Formula & Symmetry & Theory & High-frequency dielectric constant & Lattice contribution to the static dielectric constant & RI & Optical birefringence & Reflectance in the transparent region below the gap & Electronic contribution to the polarizability [Å³ per formula unit] \\
\hline
Ga4GeSb2Te & #121 & r²SCAN and r²SCAN+rVV10 & 14.5 & 1.90 & 3.81 & 0.020 & 0.341 & 42.7 \\